First-principles data

magnesium-doped Hf0.75Zr0.25O2 in the polar Pca2_1 phase, Mg on 6.25% of cation sites with compensating V_O on 3.12% of O sites, zero stress, one Hf23Zr7Mg2O62 SQS supercell, coherent switching path through the t-phase by DFT (LDA) (remark: the same calculation in r2SCAN+rVV10 missed its lab check; real films switch at far lower fields) → E_c (intrinsic, max. path slope, forward) 10.3 MV/cm, homogeneous-switching coercive field from the path's steepest slope, backward 9.7 MV/cm